Computed values

At the rev-vdW-DF2 level, ordered Hg₀.₅Cd₀.₅Te (F-43m, #216) shows a ΔE_f of -0.34 eV per atom.
According to DFT-LDA, IrPt (R-3m, #166) (remark: doubtful: it includes the strain energy of another functional's geometry) has a ΔE_f of 0.10 eV per atom.